We ran CCSD(T)//ωB97X-D3(BJ) on gaseous Ta(NtBu)F (name: (tert-butylimido)fluorotantalum) (remark: not checked against measurements) and found that its vertical ionization energy is 7.30 eV, its adiabatic ionization energy is 7.18 eV, its vertical electron affinity is 1.01 eV, its adiabatic electron affinity is 1.33 eV and its anion vertical detachment energy is 1.82 eV. We ran r²SCAN-D4//ωB97X-D3(BJ) on gaseous Cu(nacnac)(OH2) (name: aqua(N,N'-dimethyl-2,4-pentanediiminato)copper) (remark: not checked against measurements) and found that its vertical ionization energy is 6.05 eV. When gaseous PtCp(OH) (name: (cyclopentadienyl)(hydroxo)platinum) is calculated with CCSD(T)//ωB97X-D3(BJ) (remark: not checked against measurements), the vertical ionization energy is 8.25 eV, the adiabatic ionization energy is 7.49 eV, the vertical electron affinity is 0.85 eV, the adiabatic electron affinity (the anion is rearranged) is 1.54 eV and the anion vertical detachment energy (the anion is rearranged) is 2.36 eV. When gaseous ScH(tBu)2 (name: bis(tert-butyl)hydridoscandium) is calculated with ωB97M-V//ωB97X-D3(BJ) (remark: not checked against measurements), the vertical ionization energy is 7.47 eV, the adiabatic ionization energy is 6.72 eV, the adiabatic electron affinity (the anion is rearranged) is 0.43 eV and the anion vertical detachment energy (the anion is rearranged) is 0.77 eV. We ran ωB97M-V//ωB97X-D3(BJ) on gaseous CrO2(OEt)2 (name: diethoxodioxochromium) (remark: not checked against measurements; the double hybrid and the other functionals disagree) and found that its vertical ionization energy is 10.36 eV, its vertical electron affinity is 2.03 eV, its adiabatic electron affinity is 2.83 eV and its anion vertical detachment energy is 3.66 eV. We ran B2GP-PLYP-D3(BJ)//ωB97X-D3(BJ) on gaseous Fe(CO)2(NO)2 (name: dicarbonyldinitrosyliron) (remark: not checked against measurements) and found that its vertical ionization energy is 7.87 eV. We ran r²SCAN-D4//ωB97X-D3(BJ) on gaseous CoCp(NCMe) (name: (acetonitrile)(cyclopentadienyl)cobalt) (remark: not checked against measurements; a ground state's spin is unsure) and found that its vertical ionization energy is 6.94 eV, its adiabatic ionization energy (the cation is rearranged) is 6.13 eV and its vertical electron affinity is 0.27 eV. When gaseous SnMe3(NiPr2) (name: (diisopropylamido)trimethyltin) is calculated with B2GP-PLYP-D3(BJ)//ωB97X-D3(BJ) (remark: not checked against measurements), the vertical ionization energy is 7.17 eV and the adiabatic ionization energy is 6.73 eV.